Calculated properties

r2SCAN, for the best-conducting or the mean polarisation run on CrGa2 (P4/mmm) (remark: above a zero of ε1 at 0.94 eV that is too damped to count) finished: lowest plasmon energy for the most conductive or the average polarisation = 15.01 eV
r2SCAN, for the best-conducting or the mean polarisation run on NiCu₇ (Fm-3m, No. 225) (remark: above a zero of ε1 at 4.65 eV that is too damped to count) finished: lowest plasmon energy for the most conductive or the average polarisation = 10.63 eV
r2SCAN+rVV10, for the best-conducting or the mean polarisation run on Na7Cd2 (P-3m1) finished: lowest plasmon energy for the most conductive or the average polarisation = 7.27 eV
PBEsol, for the best-conducting or the mean polarisation run on Ho₅Tl₂Sb₂ (Cmce, No. 64), wavelength: 633, thickness: 10 (remark: above a zero of ε1 at 0.38 eV that is too damped to count) finished: lowest plasmon energy for the most conductive or the average polarisation = 13.46 eV
r2SCAN, for the best-conducting or the mean polarisation run on In2As2Te5 (P-3m1) finished: lowest plasmon energy for the most conductive or the average polarisation = 16.84 eV
r2SCAN, for the best-conducting or the mean polarisation run on τ-MnAl (P4/mmm, No. 123) (remark: above a zero of ε1 at 2.16 eV that is too damped to count) finished: lowest plasmon energy for the most conductive or the average polarisation = 17.48 eV
r2SCAN, for the best-conducting or the mean polarisation run on Nb4SiC2 (Cmcm) (remark: above a zero of ε1 at 0.28 eV that is too damped to count) finished: lowest plasmon energy for the most conductive or the average polarisation = 21.85 eV
r2SCAN, for the best-conducting or the mean polarisation run on TbAl₂ (Fd-3m, No. 227) (remark: above a zero of ε1 at 0.83 eV that is too damped to count) finished: lowest plasmon energy for the most conductive or the average polarisation = 14.66 eV
r2SCAN, for the best-conducting or the mean polarisation run on LiSr₃Tl (Cmcm, No. 63) finished: lowest plasmon energy for the most conductive or the average polarisation = 6.27 eV
r2SCAN, for the best-conducting or the mean polarisation run on C15b HfNi₅ (remark: above a zero of ε1 at 0.28 eV that is too damped to count) finished: lowest plasmon energy for the most conductive or the average polarisation = 9.67 eV
r2SCAN, for the best-conducting or the mean polarisation run on Ta4FeGa (P3m1) (remark: above a zero of ε1 at 0.12 eV that is too damped to count) finished: lowest plasmon energy for the most conductive or the average polarisation = 20.50 eV
r2SCAN, for the best-conducting or the mean polarisation run on La₃AlC₃ (Pmma, No. 51) (remark: above a zero of ε1 at 0.83 eV that is too damped to count) finished: lowest plasmon energy for the most conductive or the average polarisation = 11.16 eV
r2SCAN, for the best-conducting or the mean polarisation run on SrCu4Si (Cmmm) (remark: above a zero of ε1 at 2.56 eV that is too damped to count) finished: lowest plasmon energy for the most conductive or the average polarisation = 12.66 eV
r2SCAN, for the best-conducting or the mean polarisation run on Nb₄Co₂N (Fd-3m, No. 227) finished: lowest plasmon energy for the most conductive or the average polarisation = 20.54 eV
r2SCAN, for the best-conducting or the mean polarisation run on CaAu₂In (P6₃/mmc, No. 194), wavelength: 633, thickness: 10 (remark: above a zero of ε1 at 4.21 eV that is too damped to count) finished: lowest plasmon energy for the most conductive or the average polarisation = 11.08 eV
PBEsol, for the best-conducting or the mean polarisation run on SrNi₂Ir₃ (P6/mmm, No. 191), wavelength: 633, thickness: 10 (remark: above a zero of ε1 at 6.93 eV that is too damped to count) finished: lowest plasmon energy for the most conductive or the average polarisation = 13.80 eV